DFT results

Compound  Space group  Theory  Remark  Result
Ge1 S2 Se2 Sn1  C2/m  LDA  -  lowest q = 0 optical phonon frequency ν<sub>opt</sub> (minus sign if imaginary) 73.92 cm-1
Ir1 O4 Ti1  P2<sub>1</sub>/c  MACE-MPA-0 (machine-learned potential)  -  lowest q = 0 optical phonon frequency ν<sub>opt</sub> (minus sign if imaginary) -106.0 cm-1
Co1 Ge2 Pd1  P2<sub>1</sub>  SevenNet-l3i5 (machine-learned potential)  -  lowest q = 0 optical phonon frequency ν<sub>opt</sub> (minus sign if imaginary) 76.75 cm-1
Ge3 Si2 Sn1  I-4m2  SevenNet-0 (machine-learned potential)  -  lowest q = 0 optical phonon frequency ν<sub>opt</sub> (minus sign if imaginary) 63.09 cm-1
PdNiSi  Amm2  SevenNet-0 (machine-learned potential)  doubtful: it relaxed to a cell whose proportions differ from the given one's by over 8%  lowest q = 0 optical phonon frequency ν<sub>opt</sub> (minus sign if imaginary) 49.62 cm-1
HfNbCN  P4/mmm  PBE  -  lowest q = 0 optical phonon frequency ν<sub>opt</sub> (minus sign if imaginary) 168.4 cm-1
Hg4 Se5 Zn1  R3m  Stillinger-Weber (force field)  -  lowest q = 0 optical phonon frequency ν<sub>opt</sub> (minus sign if imaginary) 25.00 cm-1
Ga1 In1 S2  R3m  PET-OMAD-S+D3(BJ) (machine-learned potential)  -  lowest q = 0 optical phonon frequency ν<sub>opt</sub> (minus sign if imaginary) 44.51 cm-1
Bi1 Li1 Se1 Te1  Pmn2<sub>1</sub>  PBEsol  -  lowest q = 0 optical phonon frequency ν<sub>opt</sub> (minus sign if imaginary) 26.61 cm-1
FeCoNi  I4mm  PET-OMat-S (machine-learned potential)  -  lowest q = 0 optical phonon frequency ν<sub>opt</sub> (minus sign if imaginary) 146.1 cm-1
Sn3ZnO4  Pmm2  PBE+D3(BJ)  -  lowest q = 0 optical phonon frequency ν<sub>opt</sub> (minus sign if imaginary) 59.11 cm-1; direction-averaged optical dielectric constant 7.304
Al1 As2 In2 Sb1  P3m1  PBEsol  -  lowest q = 0 optical phonon frequency ν<sub>opt</sub> (minus sign if imaginary) 35.37 cm-1
In5 N2 P3  Imm2  PBEsol  -  lowest q = 0 optical phonon frequency ν<sub>opt</sub> (minus sign if imaginary) 51.38 cm-1
Cd4 Hg1 Te5  Imm2  Stillinger-Weber (force field)  -  lowest q = 0 optical phonon frequency ν<sub>opt</sub> (minus sign if imaginary) 39.80 cm-1
Ge1 Ni2 Si1  Pmn2<sub>1</sub>  SevenNet-l3i5 (machine-learned potential)  -  lowest q = 0 optical phonon frequency ν<sub>opt</sub> (minus sign if imaginary) 116.6 cm-1
Al4 Ni3 Pt1  Cmmm  MACE-MPA-0 (machine-learned potential)  -  lowest q = 0 optical phonon frequency ν<sub>opt</sub> (minus sign if imaginary) 92.45 cm-1
Mn1 P2 Ru1  P2<sub>1</sub>/m  PET-OMat-S (machine-learned potential)  -  lowest q = 0 optical phonon frequency ν<sub>opt</sub> (minus sign if imaginary) 119.7 cm-1
C1 Hf2 N3 Zr2  R3m  PET-OMat-S (machine-learned potential)  -  lowest q = 0 optical phonon frequency ν<sub>opt</sub> (minus sign if imaginary) 87.32 cm-1
C1 Mo1 V1  I-4m2  PET-OMAD-S (machine-learned potential)  -  lowest q = 0 optical phonon frequency ν<sub>opt</sub> (minus sign if imaginary) 142.6 cm-1
Fe3Co  Immm  PET-OMat-S (machine-learned potential)  -  lowest q = 0 optical phonon frequency ν<sub>opt</sub> (minus sign if imaginary) 165.7 cm-1
ScZnAlO4  R3m  PBEsol  -  lowest q = 0 optical phonon frequency ν<sub>opt</sub> (minus sign if imaginary) 94.16 cm-1; direction-averaged optical dielectric constant 4.230
Al2 As1 Ga1 Sb2  Imm2  PET-MAD-S 1.6 (machine-learned potential)  -  lowest q = 0 optical phonon frequency ν<sub>opt</sub> (minus sign if imaginary) 67.32 cm-1
Cr3 S1 Ti3  Cm  PET-OMat-S (machine-learned potential)  -  lowest q = 0 optical phonon frequency ν<sub>opt</sub> (minus sign if imaginary) 42.91 cm-1
Ag2 Hg1 Si1 Te4  I-42m  LDA  -  lowest q = 0 optical phonon frequency ν<sub>opt</sub> (minus sign if imaginary) 25.13 cm-1
Pd1 Pt1 Si1  I-4m2  SevenNet-l3i5 (machine-learned potential)  doubtful  lowest q = 0 optical phonon frequency ν<sub>opt</sub> (minus sign if imaginary) 151.7 cm-1
Hf1 Zn1 Zr1  I4mm  MACE-MPA-0 (machine-learned potential)  -  lowest q = 0 optical phonon frequency ν<sub>opt</sub> (minus sign if imaginary) 118.3 cm-1
Ge2 Ni1 Pd1  Pmn2<sub>1</sub>  PET-OMat-S (machine-learned potential)  -  lowest q = 0 optical phonon frequency ν<sub>opt</sub> (minus sign if imaginary) 82.77 cm-1
NiAsP  Pca21  MACE-MPA-0 (machine-learned potential)  -  lowest q = 0 optical phonon frequency ν<sub>opt</sub> (minus sign if imaginary) 114.3 cm-1
In2 P1 Sb1  R-3m  MACE-MPA-0 (machine-learned potential)  -  lowest q = 0 optical phonon frequency ν<sub>opt</sub> (minus sign if imaginary) 56.89 cm-1
Se1 Te1 Zn2  P3m1  PW91  -  lowest q = 0 optical phonon frequency ν<sub>opt</sub> (minus sign if imaginary) 33.49 cm-1
Ta3Ge4Si2  C2  PET-OMat-S (machine-learned potential)  -  lowest q = 0 optical phonon frequency ν<sub>opt</sub> (minus sign if imaginary) 89.55 cm-1
Hf2 S6 Zr1  C2/m  PET-OMat-S+D3(BJ) (machine-learned potential)  -  lowest q = 0 optical phonon frequency ν<sub>opt</sub> (minus sign if imaginary) 55.57 cm-1